When RbKNaBi (P63mc) is calculated with r2SCAN, the E_form is -0.52 eV/atom. When Ir3Mg4Pt4RhZn4 (P-43m) is calculated with r2SCAN, the DOS near EF (about ±0.4 eV) is 0.296 states/eV per atom. We ran PET-OMat-S (machine-learned potential) on Pd2Sc (Fd-3m) and found that its lowest q = 0 optical phonon frequency ν_opt (minus sign if imaginary) is -63.17 cm-1. When MnO8Sb2Sn (Cmmm) is calculated with r2SCAN+rVV10 (remark: not the ground state), the atomic volume is 11.8 Å3/atom. We ran r2SCAN on RaAs2O6 (P-31m) and found that its bulk modulus is 118 GPa. When Co13Ti3 (P-6m2) is calculated with r2SCAN (remark: doubtful), the DOS near EF (about ±0.4 eV) is 0.750 states/eV per atom, the spin polarization near EF is -69.63 % and the maximum local spin moment is 1.896 μB. When AsCaO6Sb (P-31m) is calculated with MACE-MPA-0 (machine-learned potential), the atomic volume is 13.0 Å3/atom. When Pb8SSe7 (P-6m2) is calculated with PET-OMat-S (machine-learned potential), the lowest q = 0 optical phonon frequency ν_opt (minus sign if imaginary) is 15.17 cm-1. When AlAs3GaIn3P2 (Pm) is calculated with HSE06, the atomic volume is 25.1 Å3/atom. When Fe4GaNi2Sn (P-4m2) is calculated with r2SCAN, the total magnetic moment per atom is 1.35 μ_B/atom. When Fe2LaSi (P63/mmc) is calculated with HSE06 (remark: doubtful: the cell isn't fully relaxed), the E_form is -0.21 eV/atom. We ran PBEsol on epsilon carbide (CFe3) ((0001)-plane biaxial strain: -0.75%) and found that its a is 4.547 Å, its length of lattice vector c is 4.284 Å, its calculated density is 7.773 g/cm³, its average distance from each atom to its closest neighbor is 1.884 Å, its minimum first-shell distance around Fe is 1.884 Å and its maximum first-shell Fe–neighbour separation r_max is 1.884 Å. Experimentally, unstrained CFe3 (cohenite, Pnma) has a density of 7.68 g/cm³ (300 K). Experimentally, unstrained CFe3 (ε, P6322) has a = 4.77, c = 4.35 Å. When Al2SeTe (P-6m2) is calculated with PBEsol+D3, the electron effective mass m* is 0.52 m_e. We ran r2SCAN on Hf3O10Sr4 (I4/mmm) and found that its calculated minimum vertical band gap is 4.530 eV. When CuEuFTe (P4/nmm) is calculated with vdW-DF2, the maximum local spin moment is 6.656 μB. We ran HSE06+D3 on SnS2 (R-3m) (-2.4% uniaxial strain along [1-100]) and found that its calculated electronic band gap is 2.00 eV. In experiments on unstrained SnS2 (berndtite, P-3m1), the band gap is 2.1 eV.